Relaxed structures from a DFT study of SiH(NMe2)3 adsorbed on fluorinated rutile SnO2(110), with 4.7 terminal F and 4.7 bridging F per nm²

They can include metastable forms and reference structures, such as a clean host or a free molecule. Learned potentials proposed many of the starting structures, and made any amorphous part.

A slab (C6F24H19N3O84SiSn48), relaxed in r2SCAN+rVV10 with the first 78 atoms held:
185
Lattice="11.7086 0 0 4.0184 10.9974 0 0 0 35" pbc="T T F"
F 2.622 1.834 5.001
F 5.241 3.667 5.001
F 7.865 5.499 5.001
F 10.487 7.33 5.001
F 13.108 9.16 5.001
F 4.019 10.996 5
F 7.162 0.92 5.77
F 9.783 2.751 5.77
F 12.404 4.586 5.769
F 3.317 6.419 5.77
F 5.939 8.251 5.77
F 8.559 10.085 5.769
Sn 11.705 0.003 6.897
Sn 2.618 1.837 6.897
Sn 5.239 3.67 6.898
Sn 7.86 5.502 6.898
Sn 10.481 7.336 6.897
Sn 13.102 9.168 6.897
O 9.626 0.186 7.003
O 4.697 1.655 7.011
O 12.247 2.019 7.004
O 7.318 3.487 7.01
O 3.159 3.853 7.006
O 9.939 5.321 7.011
O 5.781 5.686 7.006
O 12.559 7.154 7.012
O 8.402 7.519 7.005
O 3.473 8.987 7.01
O 11.023 9.352 7.005
O 6.094 10.82 7.011
Sn 5.851 0.004 7.1
Sn 8.472 1.837 7.101
Sn 11.093 3.67 7.098
Sn 13.714 5.503 7.1
Sn 4.627 7.336 7.1
Sn 7.248 9.169 7.099
O 7.161 0.921 8.353
O 9.782 2.755 8.352
O 12.402 4.587 8.352
O 3.316 6.42 8.352
O 5.937 8.254 8.352
O 8.558 10.087 8.352
O 11.704 0.006 8.982
O 2.617 1.838 8.983
O 5.239 3.671 8.984
O 7.86 5.503 8.984
O 10.481 7.336 8.983
O 13.102 9.17 8.983
Sn 1.308 0.92 10.277
Sn 3.929 2.753 10.277
Sn 6.55 4.586 10.278
Sn 9.171 6.419 10.278
Sn 11.792 8.252 10.277
Sn 14.413 10.085 10.277
O 9.217 0.771 10.363
Sn 7.162 0.921 10.416
O 5.106 1.071 10.364
O 11.839 2.604 10.364
Sn 9.783 2.753 10.415
O 7.727 2.903 10.363
O 2.751 4.437 10.364
Sn 12.404 4.586 10.414
O 10.348 4.736 10.364
O 5.373 6.27 10.362
Sn 3.317 6.42 10.415
O 12.969 6.569 10.362
O 7.994 8.103 10.363
Sn 5.938 8.252 10.415
O 3.882 8.402 10.363
O 10.614 9.936 10.362
Sn 8.559 10.085 10.415
O 6.503 10.235 10.362
O 11.706 0.004 11.594
O 2.618 1.837 11.595
O 5.239 3.671 11.595
O 7.86 5.504 11.595
O 10.482 7.336 11.595
O 13.102 9.169 11.594
O 7.162 0.92 12.462
O 9.784 2.754 12.462
O 12.404 4.588 12.463
O 3.315 6.421 12.463
O 5.937 8.254 12.462
O 8.559 10.085 12.462
Sn 11.706 0.005 13.626
Sn 2.619 1.839 13.628
Sn 5.239 3.671 13.63
Sn 7.859 5.503 13.629
Sn 10.48 7.336 13.627
Sn 13.103 9.169 13.626
O 9.65 0.154 13.705
O 4.675 1.689 13.707
O 12.272 1.987 13.707
O 7.294 3.521 13.707
O 3.184 3.821 13.706
O 9.915 5.353 13.708
O 5.804 5.653 13.705
O 12.537 7.188 13.71
O 8.424 7.485 13.705
O 3.45 9.021 13.708
O 11.047 9.318 13.707
O 6.072 10.854 13.709
Sn 5.851 0.004 13.772
Sn 8.473 1.837 13.771
Sn 11.095 3.671 13.774
Sn 13.714 5.503 13.776
Sn 4.627 7.336 13.773
Sn 7.248 9.169 13.773
O 7.164 0.918 15.082
O 9.784 2.751 15.082
O 12.405 4.585 15.088
O 3.317 6.421 15.086
O 5.938 8.251 15.085
O 8.561 10.085 15.084
O 11.707 0.008 15.706
O 2.622 1.844 15.707
O 5.237 3.674 15.711
O 7.853 5.505 15.709
O 10.475 7.335 15.705
O 13.103 9.172 15.706
Sn 1.312 0.926 16.942
Sn 9.167 6.416 16.948
Sn 11.789 8.25 16.937
Sn 14.416 10.088 16.943
Sn 3.929 2.758 16.955
Sn 6.548 4.587 16.955
O 9.24 0.738 17.09
O 5.085 1.105 17.085
O 11.861 2.573 17.09
O 7.704 2.935 17.086
O 2.774 4.408 17.1
O 10.322 4.765 17.083
O 5.39 6.238 17.098
O 12.944 6.602 17.081
O 8.02 8.073 17.091
O 3.861 8.438 17.096
O 10.639 9.902 17.097
O 6.481 10.269 17.086
Sn 7.161 0.923 17.154
Sn 9.782 2.754 17.154
Sn 12.402 4.588 17.166
Sn 3.314 6.422 17.16
Sn 5.941 8.252 17.157
Sn 8.557 10.089 17.157
F 0.006 0.014 18.297
F 2.62 1.836 18.301
F 5.242 3.668 18.306
F 7.859 5.502 18.302
F 10.482 7.324 18.295
F 13.109 9.156 18.294
F 7.162 0.914 19.076
F 9.772 2.739 19.073
F 12.387 4.6 19.081
F 3.286 6.453 19.083
F 5.95 8.255 19.075
F 8.571 10.108 19.078
H 9.733 0.075 20.014
H 10.548 9.304 19.95
H 3.854 8.174 20.322
H 12.003 8.359 20.406
H 4.148 9.916 20.482
C 11.181 8.971 20.781
H 10.51 2.134 21.043
C 3.864 9.017 21.025
H 6.036 0.37 21.103
Si 13.314 10.583 21.337
H 10.56 8.333 21.423
N 11.68 10.11 21.526
N 14.282 9.181 21.657
H 13.75 7.158 21.826
H 4.637 8.802 21.771
C 6.605 0.003 21.965
C 10.46 1.993 22.121
H 7.023 0.861 22.489
N 9.614 0.863 22.453
H 11.476 1.867 22.52
C 13.871 8.052 22.455
H 10.044 2.905 22.565
H 9.934 10.466 22.628
H 12.921 8.257 22.947
H 2.924 7.817 23.208
C 9.47 0.633 23.874
H 12.806 10.8 24.06
H 10.433 0.4 24.349
H 9.071 1.53 24.36

A slab (C6F24H19N3O84SiSn48), relaxed in r2SCAN+rVV10 with the first 78 atoms held:
185
Lattice="11.7086 0 0 4.0184 10.9974 0 0 0 35" pbc="T T F"
F 2.622 1.834 5.001
F 5.241 3.667 5.001
F 7.865 5.499 5.001
F 10.487 7.33 5.001
F 13.108 9.16 5.001
F 4.019 10.996 5
F 7.162 0.92 5.77
F 9.783 2.751 5.77
F 12.404 4.586 5.769
F 3.317 6.419 5.77
F 5.939 8.251 5.77
F 8.559 10.085 5.769
Sn 11.705 0.003 6.897
Sn 2.618 1.837 6.897
Sn 5.239 3.67 6.898
Sn 7.86 5.502 6.898
Sn 10.481 7.336 6.897
Sn 13.102 9.168 6.897
O 9.626 0.186 7.003
O 4.697 1.655 7.011
O 12.247 2.019 7.004
O 7.318 3.487 7.01
O 3.159 3.853 7.006
O 9.939 5.321 7.011
O 5.781 5.686 7.006
O 12.559 7.154 7.012
O 8.402 7.519 7.005
O 3.473 8.987 7.01
O 11.023 9.352 7.005
O 6.094 10.82 7.011
Sn 5.851 0.004 7.1
Sn 8.472 1.837 7.101
Sn 11.093 3.67 7.098
Sn 13.714 5.503 7.1
Sn 4.627 7.336 7.1
Sn 7.248 9.169 7.099
O 7.161 0.921 8.353
O 9.782 2.755 8.352
O 12.402 4.587 8.352
O 3.316 6.42 8.352
O 5.937 8.254 8.352
O 8.558 10.087 8.352
O 11.704 0.006 8.982
O 2.617 1.838 8.983
O 5.239 3.671 8.984
O 7.86 5.503 8.984
O 10.481 7.336 8.983
O 13.102 9.17 8.983
Sn 1.308 0.92 10.277
Sn 3.929 2.753 10.277
Sn 6.55 4.586 10.278
Sn 9.171 6.419 10.278
Sn 11.792 8.252 10.277
Sn 14.413 10.085 10.277
O 9.217 0.771 10.363
Sn 7.162 0.921 10.416
O 5.106 1.071 10.364
O 11.839 2.604 10.364
Sn 9.783 2.753 10.415
O 7.727 2.903 10.363
O 2.751 4.437 10.364
Sn 12.404 4.586 10.414
O 10.348 4.736 10.364
O 5.373 6.27 10.362
Sn 3.317 6.42 10.415
O 12.969 6.569 10.362
O 7.994 8.103 10.363
Sn 5.938 8.252 10.415
O 3.882 8.402 10.363
O 10.614 9.936 10.362
Sn 8.559 10.085 10.415
O 6.503 10.235 10.362
O 11.706 0.004 11.594
O 2.618 1.837 11.595
O 5.239 3.671 11.595
O 7.86 5.504 11.595
O 10.482 7.336 11.595
O 13.102 9.169 11.594
O 7.163 0.917 12.463
O 9.785 2.75 12.463
O 12.404 4.583 12.463
O 3.316 6.417 12.461
O 5.939 8.252 12.461
O 8.561 10.083 12.463
Sn 11.707 0.002 13.625
Sn 2.62 1.835 13.627
Sn 5.24 3.668 13.629
Sn 7.861 5.501 13.63
Sn 10.481 7.332 13.628
Sn 13.103 9.166 13.626
O 9.651 0.151 13.709
O 4.675 1.686 13.704
O 12.273 1.984 13.712
O 7.296 3.519 13.706
O 3.185 3.817 13.711
O 9.916 5.35 13.705
O 5.805 5.65 13.709
O 12.537 7.184 13.705
O 8.426 7.483 13.708
O 3.451 9.018 13.704
O 11.046 9.315 13.712
O 6.072 10.851 13.705
Sn 5.851 0.002 13.775
Sn 8.474 1.835 13.773
Sn 11.094 3.668 13.777
Sn 13.713 5.5 13.773
Sn 4.627 7.334 13.768
Sn 7.251 9.168 13.773
O 7.161 0.919 15.084
O 9.781 2.752 15.088
O 12.403 4.586 15.087
O 3.316 6.422 15.08
O 5.938 8.251 15.081
O 8.555 10.088 15.089
O 2.629 1.828 15.708
O 5.246 3.661 15.709
O 7.863 5.497 15.712
O 10.479 7.325 15.707
O 13.107 9.161 15.704
O 4.022 10.994 15.704
Sn 1.311 0.921 16.94
Sn 11.79 8.245 16.938
Sn 14.418 10.08 16.94
Sn 3.933 2.751 16.951
Sn 6.553 4.579 16.952
Sn 9.173 6.411 16.957
O 9.241 0.729 17.08
O 5.086 1.099 17.099
O 11.865 2.57 17.079
O 7.707 2.927 17.101
O 2.778 4.401 17.082
O 10.325 4.76 17.102
O 5.393 6.228 17.082
Sn 3.316 6.414 17.149
O 12.947 6.598 17.083
O 8.021 8.066 17.084
Sn 5.945 8.237 17.148
O 3.868 8.431 17.097
O 10.636 9.896 17.089
O 6.473 10.258 17.111
Sn 7.164 0.914 17.154
Sn 9.787 2.745 17.164
Sn 12.406 4.583 17.166
Sn 8.559 10.082 17.167
F 11.698 0.026 18.298
F 2.618 1.835 18.3
F 5.239 3.669 18.305
F 7.856 5.501 18.305
F 10.486 7.336 18.303
F 13.105 9.161 18.29
F 7.18 0.877 19.077
F 9.79 2.701 19.081
F 12.42 4.581 19.08
F 3.299 6.424 19.069
F 5.964 8.189 19.073
F 8.542 10.083 19.086
H 3.696 8.988 19.839
H 5.823 10.302 19.988
H 11.72 9.836 20.399
H 8.733 0.996 20.647
H 2.068 0.848 20.839
H 4.811 7.121 20.946
H 12.63 8.37 20.862
C 5.849 10.783 20.961
C 12.361 9.385 21.165
Si 15.096 9.473 21.194
N 13.547 10.191 21.377
C 9.26 0.61 21.527
H 6.666 10.323 21.531
H 10.186 1.17 21.629
H 3.567 6.055 21.599
N 4.577 10.639 21.646
C 4.214 6.91 21.832
H 11.769 9.313 22.088
N 3.427 8.069 22.203
H 8.62 0.787 22.401
H 4.875 6.626 22.659
C 0.578 0.153 23.001
H 0.85 1.213 22.996
H 13.577 7.139 23.267
C 14.353 7.907 23.401
H 11.306 0.05 23.469
H 5.332 10.62 23.62
H 13.857 8.841 23.663
H 3.278 7.588 24.237

A slab (C6F24H19N3O84SiSn48), relaxed in r2SCAN+rVV10 with the first 78 atoms held:
185
Lattice="11.7086 0 0 4.0184 10.9974 0 0 0 35" pbc="T T F"
F 2.622 1.834 5.001
F 5.241 3.667 5.001
F 7.865 5.499 5.001
F 10.487 7.33 5.001
F 13.108 9.16 5.001
F 4.019 10.996 5
F 7.162 0.92 5.77
F 9.783 2.751 5.77
F 12.404 4.586 5.769
F 3.317 6.419 5.77
F 5.939 8.251 5.77
F 8.559 10.085 5.769
Sn 11.705 0.003 6.897
Sn 2.618 1.837 6.897
Sn 5.239 3.67 6.898
Sn 7.86 5.502 6.898
Sn 10.481 7.336 6.897
Sn 13.102 9.168 6.897
O 9.626 0.186 7.003
O 4.697 1.655 7.011
O 12.247 2.019 7.004
O 7.318 3.487 7.01
O 3.159 3.853 7.006
O 9.939 5.321 7.011
O 5.781 5.686 7.006
O 12.559 7.154 7.012
O 8.402 7.519 7.005
O 3.473 8.987 7.01
O 11.023 9.352 7.005
O 6.094 10.82 7.011
Sn 5.851 0.004 7.1
Sn 8.472 1.837 7.101
Sn 11.093 3.67 7.098
Sn 13.714 5.503 7.1
Sn 4.627 7.336 7.1
Sn 7.248 9.169 7.099
O 7.161 0.921 8.353
O 9.782 2.755 8.352
O 12.402 4.587 8.352
O 3.316 6.42 8.352
O 5.937 8.254 8.352
O 8.558 10.087 8.352
O 11.704 0.006 8.982
O 2.617 1.838 8.983
O 5.239 3.671 8.984
O 7.86 5.503 8.984
O 10.481 7.336 8.983
O 13.102 9.17 8.983
Sn 1.308 0.92 10.277
Sn 3.929 2.753 10.277
Sn 6.55 4.586 10.278
Sn 9.171 6.419 10.278
Sn 11.792 8.252 10.277
Sn 14.413 10.085 10.277
O 9.217 0.771 10.363
Sn 7.162 0.921 10.416
O 5.106 1.071 10.364
O 11.839 2.604 10.364
Sn 9.783 2.753 10.415
O 7.727 2.903 10.363
O 2.751 4.437 10.364
Sn 12.404 4.586 10.414
O 10.348 4.736 10.364
O 5.373 6.27 10.362
Sn 3.317 6.42 10.415
O 12.969 6.569 10.362
O 7.994 8.103 10.363
Sn 5.938 8.252 10.415
O 3.882 8.402 10.363
O 10.614 9.936 10.362
Sn 8.559 10.085 10.415
O 6.503 10.235 10.362
O 11.706 0.004 11.594
O 2.618 1.837 11.595
O 5.239 3.671 11.595
O 7.86 5.504 11.595
O 10.482 7.336 11.595
O 13.102 9.169 11.594
O 7.162 0.921 12.462
O 9.783 2.754 12.462
O 12.405 4.585 12.462
O 3.319 6.419 12.463
O 5.938 8.251 12.463
O 8.558 10.085 12.462
Sn 11.704 0.003 13.627
Sn 2.617 1.837 13.627
Sn 5.239 3.67 13.627
Sn 7.862 5.504 13.627
Sn 10.483 7.336 13.628
Sn 13.103 9.168 13.629
O 9.649 0.153 13.706
O 4.673 1.688 13.706
O 12.27 1.986 13.709
O 7.295 3.522 13.707
O 3.183 3.819 13.709
O 9.918 5.354 13.705
O 5.806 5.652 13.71
O 12.538 7.187 13.705
O 8.427 7.486 13.709
O 3.449 9.019 13.706
O 11.047 9.319 13.707
O 6.07 10.852 13.707
Sn 5.851 0.005 13.771
Sn 8.473 1.838 13.772
Sn 11.094 3.67 13.773
Sn 13.715 5.503 13.772
Sn 4.628 7.336 13.776
Sn 7.247 9.168 13.774
O 7.16 0.924 15.082
O 9.781 2.755 15.084
O 12.404 4.588 15.085
O 3.316 6.418 15.086
O 5.937 8.254 15.088
O 8.558 10.089 15.082
O 2.617 1.834 15.706
O 5.24 3.667 15.706
O 7.867 5.503 15.705
O 10.49 7.334 15.709
O 13.105 9.165 15.711
O 15.72 10.995 15.707
Sn 1.303 0.916 16.943
Sn 3.926 2.751 16.943
Sn 6.553 4.59 16.937
Sn 9.175 6.423 16.947
Sn 11.795 8.252 16.955
Sn 14.413 10.082 16.955
O 9.239 0.737 17.085
O 5.084 1.104 17.091
O 11.861 2.57 17.086
O 7.703 2.937 17.098
O 2.772 4.401 17.095
O 10.323 4.766 17.093
O 5.398 6.237 17.081
O 12.951 6.601 17.099
O 8.021 8.074 17.082
O 3.86 8.431 17.1
O 10.638 9.904 17.085
O 6.481 10.266 17.09
Sn 7.163 0.919 17.154
Sn 9.785 2.75 17.157
Sn 12.401 4.587 17.158
Sn 3.32 6.417 17.16
Sn 5.941 8.251 17.166
Sn 8.56 10.085 17.153
F 11.704 0.005 18.301
F 2.61 1.827 18.297
F 5.232 3.683 18.294
F 7.86 5.517 18.294
F 10.483 7.338 18.302
F 13.1 9.171 18.306
F 7.162 0.924 19.076
F 9.769 2.731 19.078
F 12.397 4.58 19.076
F 3.348 6.385 19.083
F 5.955 8.239 19.081
F 8.57 10.099 19.073
H 7.799 3.584 19.949
H 4.606 1.759 20.019
H 2.804 4.662 20.336
H 6.325 4.495 20.412
H 2.509 2.917 20.472
C 7.159 3.897 20.782
C 2.788 3.81 21.029
H 8.33 1.521 21.065
H 7.86 10.696 21.058
Si 5.053 2.248 21.339
H 7.767 4.541 21.43
N 6.683 2.741 21.515
N 4.073 3.638 21.672
H 2.008 4.015 21.771
C 7.757 1.862 21.936
H 4.594 5.66 21.884
C 7.938 10.827 22.135
H 7.357 0.988 22.446
N 4.767 0.962 22.454
C 4.471 4.753 22.494
H 8.44 2.398 22.604
H 8.371 9.915 22.56
H 6.932 10.944 22.561
H 5.419 4.544 22.99
H 3.703 4.97 23.246
C 4.947 1.181 23.873
H 5.633 2.011 24.049
H 5.36 0.281 24.342
H 3.996 1.408 24.375

A slab (C6F24H19N3O84SiSn48), relaxed in r2SCAN+rVV10 with the first 78 atoms held:
185
Lattice="11.7086 0 0 4.0184 10.9974 0 0 0 35" pbc="T T F"
F 2.622 1.834 5.001
F 5.241 3.667 5.001
F 7.865 5.499 5.001
F 10.487 7.33 5.001
F 13.108 9.16 5.001
F 4.019 10.996 5
F 7.162 0.92 5.77
F 9.783 2.751 5.77
F 12.404 4.586 5.769
F 3.317 6.419 5.77
F 5.939 8.251 5.77
F 8.559 10.085 5.769
Sn 11.705 0.003 6.897
Sn 2.618 1.837 6.897
Sn 5.239 3.67 6.898
Sn 7.86 5.502 6.898
Sn 10.481 7.336 6.897
Sn 13.102 9.168 6.897
O 9.626 0.186 7.003
O 4.697 1.655 7.011
O 12.247 2.019 7.004
O 7.318 3.487 7.01
O 3.159 3.853 7.006
O 9.939 5.321 7.011
O 5.781 5.686 7.006
O 12.559 7.154 7.012
O 8.402 7.519 7.005
O 3.473 8.987 7.01
O 11.023 9.352 7.005
O 6.094 10.82 7.011
Sn 5.851 0.004 7.1
Sn 8.472 1.837 7.101
Sn 11.093 3.67 7.098
Sn 13.714 5.503 7.1
Sn 4.627 7.336 7.1
Sn 7.248 9.169 7.099
O 7.161 0.921 8.353
O 9.782 2.755 8.352
O 12.402 4.587 8.352
O 3.316 6.42 8.352
O 5.937 8.254 8.352
O 8.558 10.087 8.352
O 11.704 0.006 8.982
O 2.617 1.838 8.983
O 5.239 3.671 8.984
O 7.86 5.503 8.984
O 10.481 7.336 8.983
O 13.102 9.17 8.983
Sn 1.308 0.92 10.277
Sn 3.929 2.753 10.277
Sn 6.55 4.586 10.278
Sn 9.171 6.419 10.278
Sn 11.792 8.252 10.277
Sn 14.413 10.085 10.277
O 9.217 0.771 10.363
Sn 7.162 0.921 10.416
O 5.106 1.071 10.364
O 11.839 2.604 10.364
Sn 9.783 2.753 10.415
O 7.727 2.903 10.363
O 2.751 4.437 10.364
Sn 12.404 4.586 10.414
O 10.348 4.736 10.364
O 5.373 6.27 10.362
Sn 3.317 6.42 10.415
O 12.969 6.569 10.362
O 7.994 8.103 10.363
Sn 5.938 8.252 10.415
O 3.882 8.402 10.363
O 10.614 9.936 10.362
Sn 8.559 10.085 10.415
O 6.503 10.235 10.362
O 11.706 0.004 11.594
O 2.618 1.837 11.595
O 5.239 3.671 11.595
O 7.86 5.504 11.595
O 10.482 7.336 11.595
O 13.102 9.169 11.594
O 7.162 0.922 12.463
O 9.783 2.753 12.464
O 12.405 4.585 12.463
O 3.319 6.417 12.463
O 5.939 8.25 12.463
O 8.559 10.085 12.463
Sn 11.704 0.002 13.627
Sn 2.618 1.836 13.625
Sn 5.24 3.669 13.623
Sn 7.863 5.504 13.625
Sn 10.483 7.336 13.628
Sn 13.103 9.168 13.63
O 9.649 0.153 13.707
O 4.674 1.687 13.703
O 12.27 1.984 13.71
O 7.296 3.522 13.707
O 3.184 3.818 13.709
O 9.918 5.355 13.706
O 5.807 5.651 13.711
O 12.538 7.187 13.706
O 8.428 7.486 13.708
O 3.449 9.018 13.705
O 11.048 9.319 13.709
O 6.07 10.851 13.706
Sn 5.852 0.005 13.773
Sn 8.473 1.837 13.775
Sn 11.094 3.67 13.775
Sn 13.715 5.502 13.775
Sn 4.628 7.335 13.775
Sn 7.248 9.168 13.774
O 7.161 0.922 15.088
O 9.78 2.755 15.088
O 12.403 4.587 15.087
O 3.315 6.421 15.086
O 5.938 8.254 15.087
O 8.559 10.088 15.084
O 2.619 1.827 15.701
O 5.244 3.661 15.698
O 7.873 5.502 15.704
O 10.488 7.338 15.71
O 13.104 9.168 15.713
O 15.718 10.994 15.707
Sn 1.303 0.915 16.939
Sn 3.928 2.751 16.934
Sn 6.553 4.588 16.926
Sn 9.179 6.422 16.949
Sn 11.796 8.251 16.956
Sn 14.413 10.081 16.958
O 9.239 0.737 17.095
O 5.085 1.103 17.094
O 11.861 2.568 17.083
O 7.703 2.936 17.101
O 2.776 4.4 17.074
O 10.33 4.768 17.098
O 5.397 6.234 17.076
O 12.948 6.598 17.096
O 8.021 8.071 17.083
O 3.86 8.431 17.099
O 10.638 9.904 17.098
O 6.479 10.264 17.093
Sn 7.163 0.919 17.163
Sn 9.786 2.752 17.163
Sn 12.408 4.583 17.164
Sn 3.318 6.416 17.16
Sn 5.94 8.249 17.164
Sn 8.558 10.084 17.155
F 11.708 0.006 18.302
F 2.613 1.838 18.285
F 5.231 3.688 18.276
F 7.861 5.507 18.295
F 10.484 7.339 18.305
F 13.101 9.169 18.308
F 7.159 0.925 19.089
F 9.78 2.754 19.081
F 12.431 4.556 19.082
F 3.327 6.387 19.077
F 5.956 8.203 19.078
F 8.544 10.094 19.076
H 4.716 1.648 19.962
H 6.068 5.536 20.029
H 7.839 3.974 20.174
H 2.391 1.471 20.642
H 1.417 2.932 20.896
H 4.545 5.271 20.862
H 7.623 2.444 21.026
C 5.62 5.148 20.954
H 9.522 10.678 20.974
C 7.412 3.513 21.07
Si 4.912 2.421 21.199
N 5.987 3.763 21.155
C 2.163 2.269 21.347
N 3.365 3.022 21.673
H 6.001 5.781 21.765
H 7.938 3.941 21.935
H 11.03 10.784 21.895
C 9.941 10.925 21.948
H 1.729 1.82 22.249
N 5.604 1.291 22.312
H 2.395 4.713 22.426
C 3.148 3.979 22.736
H 9.551 10.228 22.699
H 4.067 4.508 22.982
C 6.108 1.702 23.599
H 7.207 1.68 23.621
H 2.777 3.485 23.644
H 5.792 2.72 23.83
H 5.749 1.031 24.388

A slab (C6F24H19N3O84SiSn48), relaxed in r2SCAN+rVV10 with the first 78 atoms held:
185
Lattice="11.7086 0 0 4.0184 10.9974 0 0 0 35" pbc="T T F"
F 2.622 1.834 5.001
F 5.241 3.667 5.001
F 7.865 5.499 5.001
F 10.487 7.33 5.001
F 13.108 9.16 5.001
F 4.019 10.996 5
F 7.162 0.92 5.77
F 9.783 2.751 5.77
F 12.404 4.586 5.769
F 3.317 6.419 5.77
F 5.939 8.251 5.77
F 8.559 10.085 5.769
Sn 11.705 0.003 6.897
Sn 2.618 1.837 6.897
Sn 5.239 3.67 6.898
Sn 7.86 5.502 6.898
Sn 10.481 7.336 6.897
Sn 13.102 9.168 6.897
O 9.626 0.186 7.003
O 4.697 1.655 7.011
O 12.247 2.019 7.004
O 7.318 3.487 7.01
O 3.159 3.853 7.006
O 9.939 5.321 7.011
O 5.781 5.686 7.006
O 12.559 7.154 7.012
O 8.402 7.519 7.005
O 3.473 8.987 7.01
O 11.023 9.352 7.005
O 6.094 10.82 7.011
Sn 5.851 0.004 7.1
Sn 8.472 1.837 7.101
Sn 11.093 3.67 7.098
Sn 13.714 5.503 7.1
Sn 4.627 7.336 7.1
Sn 7.248 9.169 7.099
O 7.161 0.921 8.353
O 9.782 2.755 8.352
O 12.402 4.587 8.352
O 3.316 6.42 8.352
O 5.937 8.254 8.352
O 8.558 10.087 8.352
O 11.704 0.006 8.982
O 2.617 1.838 8.983
O 5.239 3.671 8.984
O 7.86 5.503 8.984
O 10.481 7.336 8.983
O 13.102 9.17 8.983
Sn 1.308 0.92 10.277
Sn 3.929 2.753 10.277
Sn 6.55 4.586 10.278
Sn 9.171 6.419 10.278
Sn 11.792 8.252 10.277
Sn 14.413 10.085 10.277
O 9.217 0.771 10.363
Sn 7.162 0.921 10.416
O 5.106 1.071 10.364
O 11.839 2.604 10.364
Sn 9.783 2.753 10.415
O 7.727 2.903 10.363
O 2.751 4.437 10.364
Sn 12.404 4.586 10.414
O 10.348 4.736 10.364
O 5.373 6.27 10.362
Sn 3.317 6.42 10.415
O 12.969 6.569 10.362
O 7.994 8.103 10.363
Sn 5.938 8.252 10.415
O 3.882 8.402 10.363
O 10.614 9.936 10.362
Sn 8.559 10.085 10.415
O 6.503 10.235 10.362
O 11.706 0.004 11.594
O 2.618 1.837 11.595
O 5.239 3.671 11.595
O 7.86 5.504 11.595
O 10.482 7.336 11.595
O 13.102 9.169 11.594
O 7.167 0.924 12.447
O 9.804 2.768 12.464
O 12.406 4.588 12.477
O 3.316 6.419 12.475
O 5.932 8.248 12.475
O 8.538 10.069 12.459
Sn 11.707 0.004 13.631
Sn 2.617 1.837 13.631
Sn 5.239 3.67 13.627
Sn 7.861 5.505 13.631
Sn 10.482 7.334 13.631
Sn 13.103 9.169 13.627
O 9.649 0.157 13.721
O 4.675 1.683 13.715
Sn 8.491 1.85 13.73
O 12.271 1.986 13.742
O 7.298 3.519 13.721
O 3.186 3.816 13.744
O 9.917 5.355 13.738
O 5.806 5.649 13.745
O 12.536 7.19 13.746
O 8.425 7.487 13.737
O 3.447 9.021 13.745
O 11.043 9.32 13.717
O 6.072 10.851 13.734
Sn 9.856 10.992 13.711
Sn 11.101 3.676 13.8
Sn 13.716 5.503 13.79
Sn 4.624 7.333 13.792
Sn 7.237 9.162 13.79
O 7.158 0.913 15.017
O 9.766 2.746 15.116
O 12.405 4.587 15.124
O 3.315 6.419 15.117
O 5.939 8.254 15.124
O 8.577 10.101 15.1
O 11.699 0.015 15.736
O 2.638 1.81 15.738
O 5.261 3.632 15.729
O 7.874 5.49 15.735
O 10.466 7.36 15.738
O 13.076 9.205 15.734
Sn 1.304 0.924 16.98
Sn 7.17 0.916 16.999
Sn 3.925 2.76 16.965
Sn 6.546 4.593 16.959
Sn 9.171 6.42 16.981
Sn 11.8 8.24 16.963
Sn 14.422 10.076 16.966
O 2.773 4.401 17.129
O 5.398 6.239 17.126
O 12.951 6.6 17.141
O 3.858 8.43 17.143
O 9.21 0.73 17.184
O 5.127 1.107 17.237
O 11.848 2.568 17.161
Sn 9.78 2.762 17.195
O 7.673 2.898 17.189
Sn 12.406 4.587 17.203
O 10.323 4.767 17.15
Sn 3.32 6.414 17.195
O 8.029 8.087 17.165
Sn 5.935 8.25 17.203
O 10.647 9.93 17.233
Sn 8.55 10.088 17.155
O 6.49 10.272 17.155
F 5.24 3.679 18.344
F 7.856 5.489 18.346
F 11.69 0.008 18.351
F 2.634 1.83 18.352
F 10.483 7.356 18.358
F 13.097 9.175 18.361
F 9.653 2.743 19.136
F 12.397 4.572 19.128
F 3.341 6.385 19.119
F 5.971 8.258 19.129
F 8.538 10.151 19.155
F 7.359 0.777 19.324
H 11.486 9.422 20.017
H 9.536 0.046 20.206
H 4.208 3.187 20.412
H 9.385 10.467 20.402
H 6.128 4.419 20.543
H 4.189 1.445 20.628
Si 7.034 1.115 20.878
H 10.453 1.332 20.97
H 10.362 8.465 20.994
C 10.985 9.357 20.979
C 4.555 2.379 21.058
N 6.015 2.405 21.14
H 7.648 3.748 21.142
C 9.721 0.543 21.155
N 10.106 10.556 21.168
C 6.568 3.756 21.29
N 8.486 1.115 21.696
H 11.723 9.326 21.777
H 14.153 10.809 21.857
H 4.101 2.523 22.045
H 6.343 4.159 22.284
C 9.432 10.487 22.488
H 4.726 0.323 22.598
H 8.882 9.549 22.553
H 9.391 2.642 22.829
C 8.686 1.814 22.956
H 7.744 2.217 23.33
H 10.187 10.525 23.273
H 9.094 1.132 23.71
